First-principles data

According to r2SCAN, Be2Si2As3P in C2 has a formation energy per atom of -0.33 eV atom⁻¹. According to r2SCAN+rVV10, sodium metathioborate in R-3c has a formation energy per atom of -0.91 eV atom⁻¹. According to r2SCAN, hexagonal Sc3In in P6_3/mmc has a formation energy per atom of -0.38 eV atom⁻¹. At the r2SCAN+rVV10 level, PrFe2B2 in I4/mmm shows a formation energy per atom of -0.25 eV atom⁻¹.